First-principles data

According to r2SCAN, alpha-WB [I41/amd] has an rms Fermi velocity of 7.04 10⁵ m/s, a plasma frequency ωp along a of 6.31 eV, an intraband plasma frequency for b-axis polarisation of 6.31 eV and a ħω_p,c of 4.97 eV.